{"compound": "V_O in a TiN(001)/a-Al2O3/TiN(001) stack", "system": "7.1 angstrom from the electrode's outer atomic plane at interface no. 1, inside non-crystalline Al2O3, bonding partners 3 Al, 8.6×10¹³ per square centimetre", "method": "r2SCAN", "remark": "one site in one model; includes a wider rearrangement of the stack; not checked against measurements", "ΔE_scav for this O taking an inner N site of the electrode, with the N displaced towards or into the interface, negative if favorable [eV]": 4.85}